Calculations on In₂AlP₃ in #119 with PBEsol, with HSE06's band energies yield a weighted electron mobility of 110 cm²/(V s) and an electron mobility along c, where the crystal is tetragonal, trigonal or hexagonal of 1600 cm²/(V s).